DFT results

Q: What does r2SCAN+rVV10 give for the reaction B-C + H2 → B-H + H-C of one molecule with one B-C bond in amorphous SiBCN with 8% H (modelled as Si28B24N54C8H10) (at one 1.72 Å bond picked for a low transition state, with the attacked B bonded to 1 N and 2 C, and the leaving C to 4 B at angles of 87°, 109° and 119° to the bond, at the transition state) (remark: the glass is a bond-switching model; other bonds change too)?
A: The Bader atomic charge Q of the attacked boron centre is 1.94 e, the net atomic charge of the leaving C from Bader analysis is -2.24 e, the Bader charge of the molecule's attacking hydrogen is -0.36 e and the QTAIM charge of the transferred H atom is 0.09 e.